Simulation summary

With r²SCAN, we obtain for BaSc2S4 (Pnma) an energy of the next band above the CBM at the same k-point, relative to the CBM of 0.53 eV, a closest approach in energy of the top valence band to the next lower band around the VBM of 0.02 eV, a lowest hole effective mass in any crystal direction of 0.43 m_0, a largest principal effective mass of holes of 1.98 m_0, a depth of the highest opposite-spin valence state below the valence band maximum of 0.00 eV and an energy separation between the highest and second-highest valence bands at the VBM k-point of 0.10 eV.
With r²SCAN, we obtain for the (010) Ti3VMo surface (No. 11) a surface formation energy of 2.2 J/m^2.
Calculations on Sb10Se3 (R-3m) with r2SCAN+rVV10 yield a calculated density of 6.31 g/cc, a decomposition energy (negative if stable) of 18 meV per atom, a cohesion energy of 2.87 eV atom⁻¹ and a DOS at EF of 0.08 per eV per atom.
With BEEF-vdW, on RPBE's structures, we obtain for the (110) Ba3BiO surface (No. 221) a BEEF-vdW hydrogen adsorption energy E_ads of -0.88 eV.
Calculations on Sr(N3)2 (No. 70) with r2SCAN+rVV10 yield a calculated bandgap of 4.1 eV.
Calculations on SrCu2SiSe4 (No. 23) with r2SCANh yield a V/N of 24 Å3/atom.
With r²SCAN, we obtain for LaGeS3 (No. 14) an E_form of -1.5 eV atom⁻¹.
Calculations on WCu3Si8P12 (No. 1) with r²SCAN yield a total magnetic moment per atom of 0.0 μB per atom.
Calculations on MgTi3N4 (No. 65) with r²SCAN yield a surface energy of the most stable facet and termination of 1.21 J/m^2 and a work function of the most stable termination of the lowest-energy surface of 2.71 eV.
Calculations on PbY2I2 (No. 166) with HSE (remark: without spin-orbit coupling) yield a calculated bandgap of 0.4 eV.
Calculations on NbPd5Ag2 (No. 139) with r²SCAN yield a V/N of 16 Å3/atom.
With r2SCAN+rVV10, we obtain for the (11-1) Tl3GdBr6 surface (No. 5) a surface formation energy of 0.2 J/m^2.
With derived from HSE06, and from the study of doping limits (r2SCAN+rVV10, against HSE06's band edges), we obtain for LaCuSe2 (No. 14) a Fermi energy range ΔEF between the two doping limits of 0.81 eV.
Calculations on the (111) surface of Cu9Al27As17PSe18 (Pmm2) with r²SCAN (remark: may be polar) yield a surface formation energy of 0.9 J/m^2.
Calculations on cobalt at an interstitial site (Co_i) in V8C7 (No. 212) with r²SCAN yield a Co binding energy (one added atom) of -3.59 eV, a relaxation volume Ω_rel of an interstitial cobalt atom of 9.2 Å3 and a change in total magnetization of the cell upon insertion of one Co atom of 0.00 Bohr magnetons.
Calculations on RbSnF3 (No. 148) with DD-r2SCANH with spin-orbit coupling yield a lowest direct band-to-band transition energy minus band gap in DD-r2SCANH of 0.31 eV.
Calculations on Cs2SiS3 (No. 12) with r²SCAN yield a V/N of 34 Å3/atom.
Calculations on CdGa4Sb4S (No. 160) with the study of doping limits (r2SCAN, against HSE06's band edges) yield a depth of the n-type pinning level below the bottom of the conduction band of -0.12 eV and a p-type pinning energy relative to the VBM of -0.62 eV.
Calculations on BiTiO3Br (C2/m) with HSE yield a V/N of 18 Å3/atom.
Calculations on Hf3TcIn2 (No. 123) with r²SCAN yield an E_form of -0.3 eV atom⁻¹.
With HSE, we obtain for PtBe8Ge7As16 (No. 82) a calculated bandgap of 0.0 eV.
Calculations on KNa2Bi (Fm-3m) with r²SCAN yield an E_form of -0.5 eV atom⁻¹.
With r²SCAN, we obtain for Sc4SeS2 (No. 166) a modulus of rigidity of 47 GPa and an elastic modulus of 119 GPa.
With r2SCAN+rVV10, we obtain for TiAsH (No. 187) a total magnetic moment per atom of 0.0 μB per atom.
Calculations on RbNi3As2 (No. 12) with r²SCAN yield a V/N of 19 Å3/atom.
With r²SCAN, we obtain for LiCuP (No. 12) an incompressibility of 68 GPa.
With r²SCAN, we obtain for the (001) Rb16Hg7PdF32 surface (No. 123) a surface formation energy of 0.2 J/m^2.
Calculations on BiBr2F (No. 71) with an optimally tuned hybrid with spin-orbit coupling yield a calculated bandgap of 3.4 eV.
Calculations on Zr2SiAsSe2 (P-4m2) with r2SCAN+rVV10 yield a V/N of 19 Å3/atom.
Calculations on TlSn2Se3 (No. 71) with r2SCAN+rVV10 yield a total magnetic moment per atom of 0.0 μB per atom.
Calculations on Ca2SbH (P4/nmm) with r2SCAN+rVV10 yield a V/N of 23 Å3/atom.
Calculations on BeP2 (No. 141) with HSE yield a calculated smallest direct gap of 0.38 eV.